Simulation summary

When Y on Hf's site next to Zr on Hf's site in monoclinic HfO2 (space group P21/c) (charge +1, spin 1, about C1 symmetry, nucleus: O with 3 Hf at 2.08 to 2.36 Å and 1 O at 2.27 Å, 2.67 Å from the atom with the most spin) is calculated with r2SCAN on HSE06 geometries (remark: in a test radical the isotropic part was over 25% off the all-electron value), the isotropic hyperfine interaction with the oxygen-17 nucleus is -43.5 MHz and the axial component of the ¹⁷O hyperfine tensor, (A∥ − A_iso)/2 is -30.3 MHz. We ran RPBE on r2SCAN geometries on La diffusion via vacancies in CoSi2 (space group Fm-3m) (Si-site substitutional–vacancy pair, vacancy also on the Si site) (remark: the same calculation in r2SCAN missed its lab check; a structure wasn't relaxed in its final electronic state; an upper bound) and found that its activation energy of diffusion at a fixed vacancy concentration is -0.45 eV. We ran ωB97M-V//r2SCAN+rVV10 on InMe3 adsorbed on GaAs(100)-(2×2), ending in As dimers with one H each (undissociated, 0.78 molecules/nm²) (remark: not checked against measurements; at best metastable, as a reacted form is lower in r2SCAN+rVV10) and found that its adsorbate binding energy E_b (more negative = stronger binding) is -0.91 eV. We ran rev-vdW-DF2 on r2SCAN+rVV10 geometries on one CO2 molecule in amorphous phase of GeSe2 (energetically preferred site in one glass model, centered 3.47 Å from the nearest atom of the unperturbed network, closest approach O–Se at 3.31 Å) (remark: not checked against measurements; a learned potential made the glass) and found that its E(host + dissolved gas) − E(host) − E(free gas) is -0.44 eV.